DFT results

| formula | symmetry | functional | bulk modulus B [GPa] |
|---|---|---|---|
| Ba2BiO6Y | P4/mmm | MACE-MPA-0+D3(BJ) (machine-learned potential) | 112 |
| CdMgO2 | P3m1 | AM05 | 105 |
| MgSTe5Zn5 | P3m1 | r2SCAN meta-GGA | 49 |
| CNa2SeZn2 | P4mm | PET-OMat-S (machine-learned potential) | 42 |